DFT results

scheelite-type hafnium germanate, +2.4% biaxial strain in the (001) plane by DFT-PBEsol → lowest q = 0 optical phonon frequency ν_opt (minus sign if imaginary) 135.4 cm⁻¹, mean high-frequency relative permittivity 4.841, long-wavelength refractive index n∞ averaged over polarisation directions 2.200, optical birefringence (extraordinary minus ordinary) -0.083
hexagonal lithium peroxide by DFT (LDA) → lowest q = 0 optical phonon frequency ν_opt (minus sign if imaginary) 137.5 cm⁻¹, mean high-frequency relative permittivity 3.246, long-wavelength refractive index n∞ averaged over polarisation directions 1.802, optical birefringence (extraordinary minus ordinary) 0.353
InLaPt2Al2 [P-3m1, #164] by DFT-PBEsol → lowest q = 0 optical phonon frequency ν_opt (minus sign if imaginary) 66.15 cm⁻¹
ZnSc2ZrN4 [I-4, #82] by DFT-PBEsol → lowest q = 0 optical phonon frequency ν_opt (minus sign if imaginary) 160.5 cm⁻¹, mean high-frequency relative permittivity 7.199, long-wavelength refractive index n∞ averaged over polarisation directions 2.683, optical birefringence (extraordinary minus ordinary) -0.033
V2AuC [R-3m, #166] by DFT-PBEsol → lowest q = 0 optical phonon frequency ν_opt (minus sign if imaginary) 80.67 cm⁻¹, phonon resistivity ρph perpendicular to c at T = 300 K 11.92 uOhm cm, phonon-limited resistivity along the c axis at 300 K 21.30 uOhm cm, electron-phonon mass enhancement parameter λ 0.249, mean free path le of conduction electrons at 300 K 8.712 nm
PtTeSe4 [C2/m] by r2SCAN+rVV10 → lowest q = 0 optical phonon frequency ν_opt (minus sign if imaginary) 71.93 cm⁻¹
NS2O [P-1, #2], at 4 GPa by HSE06+D3(BJ) → lowest q = 0 optical phonon frequency ν_opt (minus sign if imaginary) 46.37 cm⁻¹
alpha-boron [R-3m, #166], +1.2% biaxial strain in the (0001) plane by DFT-PBEsol → lowest q = 0 optical phonon frequency ν_opt (minus sign if imaginary) 486.0 cm⁻¹, mean high-frequency relative permittivity 9.473, long-wavelength refractive index n∞ averaged over polarisation directions 3.078, optical birefringence (extraordinary minus ordinary) -0.444; vs experiment: unstrained B (beta-rhombohedral, R-3m): electronic permittivity = 8.4 (polycrystal, short-wavelength side of the 21 um absorption band); unstrained B (β-rhombohedral, R-3m): refractive index = 3.3 (at 500 nm)
Hf2ScN [P63/mmc], +2.4% uniaxial strain along [11-20], other dimensions held by PET-OMAD-S (machine-learned potential) → lowest q = 0 optical phonon frequency ν_opt (minus sign if imaginary) 35.32 cm⁻¹
In4Co4BiSb3 [P-43m], +2% uniaxial strain along [110] by DFT-HSE06 → lowest q = 0 optical phonon frequency ν_opt (minus sign if imaginary) 58.93 cm⁻¹
Hg2Zn3S2Te3 [Imm2], +2% uniaxial strain along [100] by DFT-PBEsol → lowest q = 0 optical phonon frequency ν_opt (minus sign if imaginary) 11.45 cm⁻¹
CoB [P-6m2] by DFT-HSE06 → lowest q = 0 optical phonon frequency ν_opt (minus sign if imaginary) 555.0 cm⁻¹